Simulation summary

At the DFT-r2SCAN level, NaCl-type zirconium monophosphide shows an elastic stiffness constant C11 of 344 GPa, an elastic stiffness constant C12 of 41.4 GPa and an elastic stiffness constant C44 of 55.3 GPa. According to GW (G0W0 from r2SCAN), double perovskite Cs2KBiF6 has a calculated E_g (direct) of 8.46 eV, a spectral weight of the quasiparticle peak at the VBM of 0.81, a quasiparticle weight at the conduction band minimum of 0.87, a bandgap calculated with spin–orbit coupling (SOC) of 7.41 eV and a calculated E_g^dir (with SOC) of 7.41 eV. At the r2SCAN+rVV10 shifted to the HSE06 gap level, Rb2TbErSe4 (P2/m) (remark: 4f levels left out) shows a calculated E_onset − E_g of 0.76 eV, a direct absorption onset at α = 10 μm⁻¹ of 3.55 eV, a linear absorption coefficient (direct transitions, 589 nm) of 0.00 per μm and an ideal solar cell efficiency for a 0.5 μm thick absorber with direct absorption only of 1.3 %. At the r2SCAN+rVV10 level, CuPt-ordered In2SbAs shows an incompressibility of 52 GPa. At the DFT-r2SCAN level, tetragonal La2Pd5Si (No. 107) shows a density of states at the Fermi level of 0.11 per eV per atom. At the DFT-r2SCAN level, YPtZnAl2 (I4mm) shows an Y 4d orbital occupancy per atom of 2.1, a centroid of the occupied Y 4d PDOS (E_F = 0) of -2.30 eV, a Pt 5d orbital occupancy per atom of 9.1, a centroid of the occupied Pt 5d PDOS (E_F = 0) of -3.97 eV, a Zn 3d orbital occupancy per atom of 9.9 and a centroid of the occupied Zn 3d PDOS (E_F = 0) of -7.52 eV. According to r2SCAN+U, monoclinic hexavanadium tridecaoxide (No. 12) has a L* of 52, a color coordinate a* of 9, a CIE b* of -2 and a C* (CIELAB color) of 9. According to r2SCAN+rVV10, monoclinic C13H9NO2 (No. 4) has a N 2p orbital occupancy per atom of 4.1 and a N 2p-band center vs. VBM (occupied states) of -5.63 eV. According to r2SCAN+U, CuZnSi4O10 (P4/ncc) has a calculated E_g (direct) of 2.66 eV. At the r2SCAN+rVV10 shifted to the HSE06 gap level, rhombohedral MnPt3Se8 (No. 166) shows a calculated E_onset − E_g of 0.77 eV, a direct absorption onset at α = 10 μm⁻¹ of 1.45 eV, a linear absorption coefficient (direct transitions, 589 nm) of 44 per μm and an ideal solar cell efficiency for a 0.5 μm thick absorber with direct absorption only of 0.4 %. According to DFT-r2SCAN, orthorhombic Y2AuSi (No. 38) has a shear modulus of elasticity of 50.5 GPa, a Young modulus of 127 GPa, a Poisson ratio (ν) of 0.26, a D_calc of 7.15 g/cm^3, a K of 89.0 GPa and a universal anisotropy of 0.35. According to DFT-HSE06, K3PrHo2Te6 (C2/m) (remark: 4f levels left out) has a calculated E_g (direct) of 2.54 eV, a bandgap calculated with spin–orbit coupling (SOC) of 1.60 eV and a calculated E_g^dir (with SOC) of 2.41 eV. According to DFT-r2SCAN, triclinic Nd2GdAuO6 (No. 2) has a net magnetisation (Nd-4f moments not included) of 0.00 μB per formula unit. At the DFT-r2SCAN level, NbCoRhZn (F-43m) shows an interband imaginary permittivity ε″ at 3 eV of 28 and an interband imaginary permittivity ε″ at 5 eV of 8.3. At the r2SCAN+rVV10 shifted to the HSE06 gap level, monoclinic K2SrNpS4 (No. 10) shows a calculated E_onset − E_g of 0.39 eV, a direct absorption onset at α = 10 μm⁻¹ of 3.27 eV, a linear absorption coefficient (direct transitions, 589 nm) of 0.00 per μm and an ideal solar cell efficiency for a 0.5 μm thick absorber with direct absorption only of 6.8 %. At the r2SCAN+U+rVV10 level, monoclinic TlV2Cl8 (No. 12) shows a ρ × λ (worst axis) of 709 ×10⁻¹⁶ Ω m² and a current spin polarization of 100 %. According to r2SCAN+U, VP3O9 (Cc) has an incompressibility of 59 GPa. At the DFT-r2SCAN level, tetragonal Ba2HfTiO6 (No. 99) shows a zz component of the Ba electric-field-gradient tensor in its principal axis system of 1.37 ×10²¹ V/m², an electric field gradient asymmetry η at the barium nucleus of 0.38, a magnitude of the Ba quadrupole coupling constant of 7.80 MHz, a highest Ba NQR frequency of 3.99 MHz, a zz component of the Hf electric-field-gradient tensor in its principal axis system of -1.75 ×10²¹ V/m² and an electric field gradient asymmetry η at the hafnium nucleus of 0.00. At the DFT-r2SCAN level, monoclinic FeCo2 (No. 10) shows a magnetic moment on the iron atom of 2.90 Bohr magnetons. At the DFT-HSE06 level, tetragonal BaSrW2O8 (No. 119) shows a calculated E_g (direct) of 6.15 eV, a bandgap calculated with spin–orbit coupling (SOC) of 6.11 eV and a calculated E_g^dir (with SOC) of 6.14 eV. At the DFT-r2SCAN level, tetragonal Mg2Pd3Cu (No. 123) shows a magnitude of the Cu quadrupole coupling constant of 6.36 MHz and a highest Cu NQR frequency of 3.18 MHz. At the DFT-r2SCAN level, tetragonal La3MnN5 (No. 140) shows a shortest Mn–N bond length of 1.72 Å and a shortest La–N bond length of 2.50 Å. At the r2SCAN+rVV10 level, Rb2K2OCl2 (I4/mmm) shows a mean atomic volume of 30.1 A^3/atom. At the DFT-r2SCAN level, trigonal CsMgCoH6 (No. 149) shows a B/G of 2.14, a longitudinal sound velocity v_L of 4.07 km/s, a transverse acoustic velocity of 2.19 km/s, an average speed of sound of 2.44 km/s, a Debye temperature (Θ_D) of 307 K and a minimum phonon thermal conductivity of 0.84 W/m·K. According to DFT-r2SCAN, orthorhombic La2GeO2S3 (No. 62) has a Ge 4p orbital occupancy per atom of 1.9, a Ge 4p-band center vs. VBM (occupied states) of -5.00 eV, an O 2p orbital occupancy per atom of 4.7, an O 2p-band center vs. VBM (occupied states) of -1.84 eV, a S 3p orbital occupancy per atom of 4.5 and a S 3p-band center vs. VBM (occupied states) of -1.95 eV. According to r2SCAN+rVV10, monoclinic PbPdPaSe3 (No. 11) has a Pa 5f orbital occupancy per atom of 1.8, a Pa 5f-band center vs. VBM (occupied states) of -1.08 eV, a Se 4p orbital occupancy per atom of 4.4 and a Se 4p-band center vs. VBM (occupied states) of -3.53 eV. According to r2SCAN+rVV10, orthorhombic In2GaBr3 (No. 71) has an effective electron mass in the a direction of 0.24 m_0, an electron mass parallel to the c-axis of 0.33 m_0 and a m_e*[010] of 0.33 m_0. At the DFT-r2SCAN level, monoclinic Ca2ZnGe (No. 11) shows a reflectivity (450 nm) of 48 %, a reflectivity (550 nm) of 54 %, a reflectivity (633 nm) of 58 % and a reflectivity (650 nm) of 59 %. At the DFT-r2SCAN level, CaEu2B10O19 (C2) shows a mean atomic volume of 10.0 A^3/atom. According to DFT-r2SCAN, tetragonal Ti5NbBi2 (No. 139) has an average Bader volume of Ti of 14.3 Å3, an average Bader volume of Nb of 23.4 Å3 and an average Bader volume of Bi of 28.1 Å3. According to DFT-r2SCAN, tetragonal Hf3Cu5 (No. 123) has a Hf 5d projected DOS at the Fermi level (states/eV per Hf atom) of 0.69 and a Cu 3d projected DOS at the Fermi level (states/eV per Cu atom) of 0.072. According to DFT-r2SCAN, rhombohedral Mg3Ir2In2 (No. 166) has a real permittivity ε′ at 633 nm of -2.8 and an optical dielectric constant (imaginary part, 633 nm) of 18.